Simulation summary

Crystal	Case	Functional	Remark	max. stable charge state [e]
monoclinic HfO2	Al–Sc defect pair (Al_Hf–Sc_Hf)	DFT-HSE06	the host may rearrange around Al_Hf–Sc_Hf(0); shallow levels aren't counted	0